DFT results

[MACE-MPA-0 (machine-learned potential)] ZrPd2Zn3 (space group P4mm): bulk modulus K = 103 GPa
[PET-OMAD-S (machine-learned potential)] SrZn₂AlGe (space group I4mm): bulk modulus K = 58 GPa
[DFT-PBEsol] KNaZn₂As₂ (space group P3̄m1): bulk modulus K = 38 GPa
[DFT-PBEsol] Rb2AgIrCl6 (space group I4/m): bulk modulus K = 35 GPa
[DFT-PBEsol] Pb4GeSn3 (space group Amm2): bulk modulus K = 36 GPa
[PET-OMAD-S (machine-learned potential)] TiAuZnSn (space group Pmmm): bulk modulus K = 114 GPa
[DFT-PBEsol] Al5P3Sb2 (space group I-4m2): bulk modulus K = 71 GPa
[DFT-r2SCAN] BeSiSb₂ (space group I4̄2d): bulk modulus K = 62 GPa
[DFT-PBEsol] AuBiS₂ (space group R3̄m): bulk modulus K = 52 GPa
[MACE-MPA-0 (machine-learned potential)] MgCd2ZnSO3 (space group Pm): bulk modulus K = 84 GPa
[SevenNet-l3i5 (machine-learned potential)] Cu₂MnGeS₂Te₂ (space group Fmm2): bulk modulus K = 63 GPa
[DFT-PBEsol] AuCuIn₂Te₄ (space group I4̄2m): bulk modulus K = 51 GPa
[PET-OMat-S (machine-learned potential)] Ag2CaSiSSe3 (space group Cm): bulk modulus K = 41 GPa
[DFT-PBEsol] Nb₅Cr (space group P4/mmm): bulk modulus K = 190 GPa
[PET-OMAD-S (machine-learned potential)] W₂MoCr (space group Fm3̄m): bulk modulus K = 274 GPa
[PET-OMat-S (machine-learned potential)] ZrIn₂Si (space group I4/mmm): bulk modulus K = 76 GPa
[SevenNet-0 (machine-learned potential)] LiYPdSn (space group F4̄3m): bulk modulus K = 85 GPa
[MACE-MPA-0+D3(BJ) (machine-learned potential)] ordered La₂Se₀.₇₅S₂.₂₅ (space group Pm): bulk modulus K = 73 GPa
[MACE-MPA-0 (machine-learned potential)] Cu₃AlGa₂O₆ (space group C2/m): bulk modulus K = 142 GPa
[PET-OMAD-S (machine-learned potential)] ordered Mg₀.₅Zn₀.₅Pt₃ (space group Fm3̄m): bulk modulus K = 205 GPa
[PET-OMat-S+D3(BJ) (machine-learned potential)] SbGaSSe₂ (space group R3m): bulk modulus K = 34 GPa
[DFT-PBEsol] HfTiS4 (space group Imma): bulk modulus K = 49 GPa
[DFT-PBEsol] BaCdIn₃ (space group I4mm): bulk modulus K = 42 GPa
[DFT-r2SCAN] Hf₂TiNbN (space group P4/mmm): bulk modulus K = 173 GPa